formula	system	theory	remark	result
unmodified aluminum (111)	ordered monolayer of the carboxylic acid C7H6O2 (R-COOH → RCOO* + ½ H2, R = phenyl), 4.84 molecules per nm², 2 per cell	rev-vdW-DF2	-	average number of molecule–surface bonds 2 per molecule; mean d(O_mol–Al_surf) 1.91 Å
bare monoclinic HfO₂(001) substrate	ordered monolayer of the thiol C6HF5S (R-SH → RS* + H*, R = pentafluorophenyl, H* on a surface anion), 3.79 molecules per nm², 2 per cell	rev-vdW-DF2	-	average number of molecule–surface bonds 1.5 per molecule; mean d(S_mol–Hf_surf) 2.70 Å
unmodified copper (100)	ordered monolayer of the thiol C7H8S (R-SH → RS* + ½ H2, R = benzyl), 5.26 molecules per nm², 2 per cell	rev-vdW-DF2	without the metal adatoms that real thiolates bind	average number of molecule–surface bonds 3 per molecule; mean d(S_mol–Cu_surf) 2.35 Å
unmodified molybdenum (110)	ordered monolayer of the carboxylic acid C11H5F17O2 (R-COOH → RCOO* + ½ H2, R = 1H,1H,2H,2H-perfluorodecyl), 3.58 molecules per nm², 1 per cell	rev-vdW-DF2	a carboxylate has bent over, and binds through its carbon too	average number of molecule–surface bonds 6 per molecule
4H-SiC(0001) surface with 1 ML OH (one per outermost Si atom)	ordered monolayer of the aminosilane C16H21NSi (O-H* + R-SiMe2(NMe2) → O-SiMe2R* + HNMe2, R = biphenyl-4-yl), 2.44 molecules per nm², 1 per cell	rev-vdW-DF2	on the hexagonally stacked one of this polytype's two terraces	average number of molecule–surface bonds 1 per molecule; bond length between the molecule's anchoring Si atom and the substrate O 1.69 Å